Calculations on the surface reaction CH3C(O)2CHC(CH3)O* + O* ⟶ CH3C(O)2CHC(CH2)O* + OH* on the Rh(211) slab with r²SCAN+rVV10//rev-vdW-DF2 (remark: not checked against measurements; the slab's lower magnetic state isn't used) yield an energy of reaction with all species adsorbed separately of -0.71 eV.
With rev-vdW-DF2//r²SCAN+rVV10, we obtain for the reaction SiMe3(NMe2) → C5H14NSi* + H* (by C-H scission; SiMe3(NMe2) = (dimethylamino)trimethylsilane) on clean (0001) surface of cobalt (0.84 nm² cell) (remark: not checked against measurements) an annealed-surface reaction energy, separated reactants to adsorbed products of -0.97 eV.
Calculations on Al(CH3CH(CH2)CH3)Cl* → Al(CH3CH(CH2)CH3)* + Cl* on Al-terminated RuAl(100) with optB88-vdW//rev-vdW-DF2 (remark: this method puts whole depositions too far uphill) yield an energy of reaction with all species adsorbed separately of 0.51 eV.
With ωB97M-V//r²SCAN+rVV10, we obtain for the reaction OH* + ethanedithiol → C2H5S2* + H2O (ethanedithiol = 1,2-ethanedithiol) on a-SiO2 slab with 4.1 surface OH per nm² (1.45 nm² cell) (remark: not checked against measurements; one patch of a glass that a learned potential made; the slab has a lower form) a final-state energy with products adsorbed, relative to reactants at infinite separation of -0.17 eV, a reaction energy including product desorption, relative to the separated reactants of 0.44 eV, a reaction energy between isolated reactants and isolated products, surface annealed of 0.27 eV and a gaseous product desorption energy of 0.61 eV.
With RPBE//r²SCAN+rVV10, we obtain for the etch step *CuI + *I → CuI2(g) (the Cu is an adatom, and takes I from the terrace) on Cu(100) at a terrace loading of 1.0 I/nm² (1.01 nm² cell) (remark: not checked against measurements) a ΔE_rxn (to adsorbed products) of 0.09 eV.
Calculations on the surface reaction Al(N(CH3)2)2Cl(ads) → Al(N(CH3)2)2(ads) + Cl(ads) on NiAl(110) with mixed Al/Ni termination with optB88-vdW//rev-vdW-DF2 (remark: this method puts whole depositions too far uphill) yield an energy of reaction with all species adsorbed separately of 0.86 eV.
Calculations on the reaction SiCl3CH3* → SiCl2CH3* + Cl* on Si-terminated C49-TiSi2(021) (axes a < c < b) with rev-vdW-DF2 (remark: not checked against measurements) yield an energy of reaction with all species adsorbed separately of -1.07 eV.
With HSE06-D3(BJ)//r²SCAN+rVV10, we obtain for the reaction Ru(tmm)(CO)2* + H2 → Ru(tmm)(CO)2(H2) (which leaves the surface) on amorphous Si3N4 with 4.3 NH2 and 4.3 NH per nm², carrying the product of Ru(tmm)(CO)3 → Ru(tmm)(CO)2* + CO (1.16 nm² cell) (remark: not checked against measurements; its edge-sharing tetrahedra may be unusually reactive; one patch of a glass that a learned potential made; the slab has a lower form) a final-state energy with products adsorbed, relative to reactants at infinite separation of 0.11 eV, a reaction energy including product desorption, relative to the separated reactants of 0.94 eV and a gaseous product desorption energy of 0.83 eV.